DFT results

Formula & Symmetry & Case & Theory & Remark & Result \\
\hline
A-type Y₂O₃ & P-3m1 & missing oxygen atom, 1a site at x = 0, y = 0, z = 0, growth conditions giving the lowest defect formation energy & r2SCAN with HSE06 band edges & further charges may be stable & formation energy with Fermi level in mid gap -2.55 eV \\
SrSe2O5 & P-1 & (010) surface, ending in O over O and O & DFT (r2SCAN) & - & surface energy 0.28 J/m2 \\
alpha-quartz SiO₂ & - & pair made of gallium substituting for silicon and carbon substituting for silicon & PBE0 & the host may rearrange around C_Si–Ga_Si(+1) & transition level above valence band (+1/0) 0.84 eV \\
MgBe2Te3 & Cc & Be vacancy, site 4a at 0.5 0.24 0.99, in the growth that favours it most & r2SCAN+rVV10 with HSE06 band edges & further charges may be stable & formation energy with Fermi level at valence band top (charge -1) 2.17 eV; formation energy with Fermi level at valence band top (charge -2) 3.37 eV \\